ordered In0.2Al0.8N (space group No. 82) by PET-OMat-S (machine-learned potential) → compression modulus 176 GPa
Mo3W3Si2 (space group R32) by PET-OMat-S (machine-learned potential) → compression modulus 265 GPa
Rb3LuSc2Po6 (space group No. 12) by HSE06 → compression modulus 27 GPa
Ta7Rh6 (space group No. 166) by PET-MAD-S 1.6 (machine-learned potential) → compression modulus 243 GPa
Nb2WSi2 (space group No. 127) by MACE-MPA-0 (machine-learned potential) → compression modulus 241 GPa
Ag2In2S3O (space group No. 6) by SevenNet-l3i5 (machine-learned potential) → compression modulus 35 GPa
RuRh2Pt (space group I-4m2) by PBEsol → compression modulus 309 GPa
VPd2Cu (space group P4/mmm) by SevenNet-0 (machine-learned potential) → compression modulus 141 GPa